DFT results

| Crystal | Symmetry | Functional | Result |
|---|---|---|---|
| AuAl5Te8 | P-42m, no. 111 | r2SCAN+rVV10 | electrons per atom (filled shells, Au 5d) 9.8; band centre from the valence band top (filled shells, Au 5d) -3.60 eV; electrons per atom (filled shells, Al 3p) 1.8; electrons per atom (filled shells, Te 5s) 1.7; band centre from the valence band top (filled shells, Te 5s) -11.67 eV; electrons per atom (filled shells, Te 5p) 4.4 |
| Cs2LiCuCl4 | Fddd | r2SCAN+rVV10 | field gradient Vzz (Cl) 5.52 ×10²¹ V/m²; field gradient's asymmetry (Cl) 0.51; quadrupole coupling size (Cl) 10.9 MHz; highest NQR line (Cl) 5.68 MHz |
| NiHf2S4 | Cm, no. 8 | r2SCAN | electron density of states mass 2.8 m_e; effective density of conduction states at 300 K 1.2e+20 per cm³; distance to the next conduction band 0.31 eV; hole mass 0.59 m_e; hole density of states mass 0.61 m_e; effective density of valence states at 300 K 1.2e+19 per cm³ |
| CaGe7N10 | Pc | r2SCAN shifted to the HSE06 gap | onset of direct absorption at 1 per μm 3.89 eV; calculated onset above band gap 0.22 eV; onset of direct absorption at 10 per μm 4.99 eV; direct absorption at 589 nm 0.00 per μm; efficiency of an ideal solar cell 0.5 μm thick by direct absorption 0.2 % |
| K5OBrCl2 | Immm, no. 71 | r2SCAN+rVV10 | quadrupole coupling size (Br) 20.3 MHz; highest NQR line (Br) 10.2 MHz; field gradient Vzz (Cl) -0.82 ×10²¹ V/m²; field gradient's asymmetry (Cl) 0.70; quadrupole coupling size (Cl) 1.63 MHz; highest NQR line (Cl) 0.878 MHz |
| Zr2Pd9Te | P4/mmm | r2SCAN | reflectance (450 nm) 60 %; reflectance (550 nm) 60 %; reflectance (633 nm) 56 %; reflectance (650 nm) 55 % |
| Cu5ZnAl2 | P4/mmm, no. 123 | r2SCAN | mean Bader basin volume (Cu) 14.3 Å³; mean Bader basin volume (Zn) 12.3 Å³; mean Bader basin volume (Al) 7.6 Å³ |
| LaRh2P2 | I4/mmm, no. 139 | r2SCAN | formation energy -1.23 eV per atom |
| Rb2MoOF5 | I4mm | r2SCAN+U shifted to the HSE06 gap | refractive index at long wavelengths 1.57; electronic permittivity 2.47; refractive index at 589 nm 1.59; birefringence at long wavelengths 0.156; birefringence at 589 nm 0.173; Abbe number 42 |
| SrTe2 | Pnma, no. 62 | r2SCAN+rVV10 shifted to the HSE06 gap | refractive index at 589 nm (along a) 4.63; refractive index at 589 nm (along b) 4.87; refractive index at 589 nm (along c) 3.33 |
| UTaB4 | P6/mmm, no. 191 | r2SCAN | resistivity times mean free path along worst axis 35.6 ×10⁻¹⁶ Ω m² |
| Ba4HfTi3O12 | I4mm, no. 107 | HSE06 | calculated band gap with spin-orbit coupling 3.59 eV |